First-principles data

According to DFT (r2SCAN), the (100) surface of Mn2Pd3 (Cmmm) has a specific surface energy of 1.7 J m-2.
According to DFT (r2SCAN), the (01-12) surface of Ti8C2N3 (R-3m) has a specific surface energy of 1.9 J m-2.
At the HSE06+D3 level, CuHg2AlSe4 (I-4) shows a net magnetization of 0.0 μB/atom.
According to r²SCAN, against HSE06's band edges, Nb on Te's site in Ba3Te2O9 (P63/mmc) has an acceptor transition level relative to the valence band maximum of 1.39 eV, a trap depth of the deepest defect level, relative to the nearest band edge of 1.39 eV, a photon energy ħω_max at the maximum of the defect emission band of 1.73 eV and a classical capture barrier of 0.54 eV.
According to DFT (r2SCAN), NiAs-type chromium antimonide has a highest magnetic moment on any atom of 3.24 Bohr magnetons, a spontaneous magnetization of 0.00 T, a spin polarization ratio at the Fermi energy (absolute value) of 0.00 % and an energy change from FM to the most stable non-FM ordering of -80 meV per magnetic atom. Experimentally, it has an ordered moment of 2.7 μB (for Cr, 298 K, neutron diffraction).
At the r²SCAN with independent particles and HSE06's gap, at 589 nm level, ordered Mg0.8Cd0.2Te (I-4) (gap: HSE06, wavelength: 589, thickness: 500) shows a refractive index n at 589 nm (below the direct band gap) of 2.50 and a birefringence at 589 nm (if below the direct band gap) of 0.000.
According to hybrid DFT (HSE06), PbZn26O27 (F-43m) has a theoretical band-gap energy (incl. SOC) of 1.57 eV, a density ρ of 5.90 g/cm3 and an energy above the convex hull of competing phases of 39 meV per atom.
According to DFT (r2SCAN), ZrTa2N (Cmmm) has a density ρ of 12.28 g/cm3, a cohesion energy of 7.45 eV atom⁻¹ and a total density of states (TDOS) at EF of 0.523 per eV per atom.